Computed values

compound  space group  functional  remark  highest zone-center phonon [cm-1]
V$_2$CSi  R$\bar{3}$m  PET-OMat-S (machine-learned potential)  without LO-TO splitting  702
NiAl$_5$  P4/mmm  EAM (force field)  without LO-TO splitting  292